First-principles data

Task: estimate the r2SCAN meta-GGA result for tetragonal YBiO4 (space group I41/a).
Answer: net magnetization 0.00 Bohr magnetons per atom

Task: estimate the r2SCAN meta-GGA result for NiPt2GaSb2 (space group P63/mmc).
Answer: E_form -0.47 eV per atom